crystal	space group	case	theory	remark	result	experiment
K3AgMg4(AsO4)2(PO4)2·4H2O	P1, #1	-	DFT-r2SCAN	-	separation between the STH level and the top of the valence band 2.76 eV; EST(h⁺) 1.35 eV	-
GdFeO3-type RhBiO3	-	-	DFT-HSE06	-	theoretical smallest valence-to-conduction band separation at the same k-point 1.98 eV	-
barium lanthanum antimonide BaLa5Sb6	C2/m, #12	-	DFT-r2SCAN	-	density 5.91 g/cc; formation energy with respect to competing phases 56 meV per atom; cohesion energy 4.51 eV/atom; DOS(EF) 0.48 per eV per atom	-
La3RuIr2In3	P-62m	-	DFT (LDA)	-	volume 21.9 Å^3/atom	-
Al4Ru4Fe4Nb3Ta	P-43m, #215	-	DFT-r2SCAN	-	formation energy -0.47 eV/atom	-
Hf-Ga compound HfGa	Cmcm, #63	(010) slab	DFT-PBEsol	-	γ_surf 1.78 J/m2	-
potassium hafnium sulfide KHf2S4	P21/m, #11	-	DFT-PBEsol	-	G 23 GPa; Young's modulus 58 GPa	-
anatase (TiO2)	-	(101) slab	DFT-r2SCAN	-	γ_surf 0.67 J/m2	TiO2 (anatase, I41/amd): mean surface energy = 0.74 J/m² (anhydrous surface)
rubidium titanium tantalum oxide RbTiTaO5	Pnma, #62	-	DFT-HSE06	-	volume 14.8 Å^3/atom	-
BiLiNaSbSe4	P2/m, #10	-	r2SCAN+rVV10	-	G 26 GPa; Young's modulus 64 GPa	-
thallium cerium selenide TlCeSe2	R-3m, #166	-	DFT-r2SCAN	-	formation energy -1.62 eV/atom	-
Nb-Pt compound NbPt2	Immm, #71	(010) slab	DFT-r2SCAN	-	γ_surf 2.39 J/m2	-
GdSb8B7F64	Pm, #6	-	r2SCAN+rVV10	the magnetic order is undecided	maximum atomic magnetic moment μ_max 6.76 μB; magnetization 0.08 T; energy gain of the FM state over the most stable alternative spin configuration 0.0 meV per magnetic atom	-
bismuth palladium telluride BiPd2Te2	P63/mmc, #194	(0001) slab	DFT-r2SCAN	-	γ_surf 0.14 J/m2	-
titanium tin oxide TiSn3O5	Pmc21, #26	-	DFT-r2SCAN	-	G 34 GPa; Young's modulus 80 GPa	-
Li2RhSb	F-43m	-	r2SCAN+rVV10	-	formation energy -0.58 eV/atom	-